First-principles data

Calculations on a free-standing 2D crystal of rhombohedral MnBi$_2$Se$_2$Te$_2$ in R$\bar{3}$m, rhombohedral (2 monolayers) with r²SCAN+rVV10 yield a largest single-site spin moment (m$_{max}$) of 4.321 μB.